Formula; Symmetry; Functional; Result
MnPdAuIn; F-43m; r²SCAN+SOC; "orbital moments (spins along a, Mn) -0.005 μB; orbital moments (spins along a, Pd) 0.007 μB; orbital moments (spins along a, Au) 0.020 μB"
Cu3S3SeSn; Cm; DFT (r2SCAN); "elastic constant (C11) 124 GPa; elastic constant (C12) 43.9 GPa; elastic constant (C13) 65.5 GPa; elastic constant (C22) 119 GPa; elastic constant (C23) 66.6 GPa; elastic constant (C33) 102 GPa"
Co4GeMn3; I4/mmm; DFT (r2SCAN); "quadrupole coupling size (Ge) 2.48 MHz; highest NQR line (Ge) 0.413 MHz"
Br6HgNi2; P-31m; hybrid DFT (HSE06); "calculated least direct gap 3.39 eV; calculated band gap with spin-orbit coupling 3.25 eV"
BiF6Ga; R-3; hybrid DFT (HSE06); "calculated least direct gap 6.67 eV; calculated band gap with spin-orbit coupling 5.68 eV; calculated least direct gap with spin-orbit coupling 5.94 eV"
Tl2PbHgBr6; R3; r²SCAN+rVV10; formation energy -0.8 eV per atom
CrRuTaTi; P4mm; DFT (r2SCAN); "quadrupole coupling size (Ta) 30.5 MHz; highest NQR line (Ta) 6.53 MHz; field gradient Vzz (Cr) 1.82 ×10²¹ V/m²; field gradient's asymmetry (Cr) 0.00; quadrupole coupling size (Cr) 6.61 MHz; highest NQR line (Cr) 3.30 MHz"
AuS2Sc4Se; P2/m; DFT (r2SCAN); states at Fermi level with spin-orbit coupling 0.56 per eV per atom
CaCl6CsIn; P312; r²SCAN+rVV10 shifted to the HSE06 gap; "refractive index at 589 nm (across c) 1.65; refractive index at 589 nm (along c) 1.64"
Ba3SrRu2O9; P-3m1; r²SCAN+SOC; "magnetic anisotropy constant 0.40 MJ/m³; magnetic anisotropy energy 0.27 meV per magnetic atom"
As3ClO12Pb5; P63/m; DFT (r2SCAN); formation energy -1.5 eV per atom
AlCu5Sc6; Cmmm; DFT (r2SCAN); "absorption of a small sphere in water (400 to 700 nm) 22 μm²/μm³; absorption of a small sphere in water (700 to 1350 nm) 9.5 μm²/μm³"
CaNb2O6; P-31m; hybrid DFT (HSE06); "calculated least direct gap 5.17 eV; calculated band gap with spin-orbit coupling 5.17 eV"
La3P; Pnma; r²SCAN+rVV10; volume 29 Å³ per atom
AuInMg; F-43m; DFT (r2SCAN); formation energy -0.5 eV per atom
Ba2In3Mg5; Ibam; DFT (r2SCAN); "mean Bader basin volume (Ba) 31.5 Å³; mean Bader basin volume (Mg) 15.7 Å³; mean Bader basin volume (In) 53.6 Å³"
FFr3H2; Immm; r²SCAN+rVV10; electron effective mass 0.66 electron masses
AlSr; Cmcm; DFT (r2SCAN); "nearest neighbours (Al–Al) 2.65 Å; nearest neighbours (Sr–Al) 3.44 Å"
MoN3Y; P21/m; DFT (r2SCAN); "bulk over shear modulus 2.63; longitudinal sound speed 6.40 km/s; transverse sound speed 3.22 km/s; mean sound speed 3.61 km/s; Debye temperature 432 K; minimum lattice thermal conductivity 1.2 W/(m K)"
InMnNiPt; F-43m; DFT (r2SCAN); "colour CIELAB (L*) 75; colour CIELAB (a*) -5; colour CIELAB (b*) 3; colour CIELAB (C*) 6"
In6Sn; R-3; DFT (r2SCAN); "mean Bader basin volume (In) 26.5 Å³; mean Bader basin volume (Sn) 29.3 Å³"
La2NiIr3Si4; P-4m2; DFT (r2SCAN); "mean Bader basin volume (La) 19.4 Å³; mean Bader basin volume (Ni) 14.0 Å³; mean Bader basin volume (Ir) 23.7 Å³; mean Bader basin volume (Si) 12.5 Å³"
GaSi64; P-43m; DFT (r2SCAN); calculated band gap 0.0 eV
C2Dy2Re; Pnma; DFT (r2SCAN); "electrons per atom (filled shells, Dy 5d) 2.0; electrons per atom (filled shells, Re 5d) 5.7; band centre from the Fermi level (filled shells, Re 5d) -3.29 eV; electrons per atom (filled shells, C 2p) 3.3; band centre from the Fermi level (filled shells, C 2p) -3.43 eV"